Simulation summary

ScAlO$_3$ (space group C2/m, monoclinic) was studied in SevenNet-0 (machine-learned potential), where its formation energy per atom equals -3.22 eV/atom.